When a vacancy–silicon defect pair (Va(O)–Si(Hf)) in m-hafnia (O site with Hf coordination number 3 and average bond distance 2.08 Å, supercell moment 1 μB for charge -1, 0 μB for charge -2) is calculated with DFT-r2SCAN, the mass-weighted atomic displacement between the relaxed -1 and -2 charge states is 2.49 amu^½ Å and the maximum atomic displacement between charge states -1 and -2 is 0.14 Å.
When a nickel–selenium defect pair (Ni(i)–Se(Si)) in diamond cubic silicon in #227 (overall spin moment 0 μB when the defect charge is +2, 1 μB when it is +1) is calculated with DFT-r2SCAN, the mass-weighted atomic displacement between the relaxed +2 and +1 charge states is 1.09 amu^½ Å and the maximum atomic displacement between charge states +2 and +1 is 0.12 Å.
When a carbon–chlorine defect pair (C(i)–Cl(C)) in 4H-silicon carbide (at a hexagonal (h) C lattice site, total spin moment 0 μB in the +1 charge state and 1 μB in the 0 charge state, a metastable rather than ground state in the +1 charge state) is calculated with HISS (remark: it has rearranged away from the named sites), the mass-weighted atomic displacement between the relaxed +1 and 0 charge states is 1.04 amu^½ Å and the maximum atomic displacement between charge states +1 and 0 is 0.14 Å.
We ran DD-r²SCAN on aluminum-site lanthanum (La(Al)) in sapphire (aluminum oxide) (overall spin moment 1 μB when the defect charge is +1, 0 μB when it is 0) and found that its mass-weighted atomic displacement between the relaxed +1 and 0 charge states is 2.26 amu^½ Å and its maximum atomic displacement between charge states +1 and 0 is 0.21 Å.
When a carbon–aluminum defect pair (C(Si)–Al(Si)) in quartz (silicon dioxide) in #154 (overall spin moment 2 μB when the defect charge is +1, 1 μB when it is 0) is calculated with DFT-HSE06, the mass-weighted atomic displacement between the relaxed +1 and 0 charge states is 2.10 amu^½ Å and the maximum atomic displacement between charge states +1 and 0 is 0.20 Å.
When interstitial aluminum (Al(i)) in wurtzite aluminum nitride (overall spin moment 0 μB when the defect charge is +1, 1 μB when it is 0) is calculated with DFT-r2SCAN, the mass-weighted atomic displacement between the relaxed +1 and 0 charge states is 2.59 amu^½ Å and the maximum atomic displacement between charge states +1 and 0 is 0.38 Å.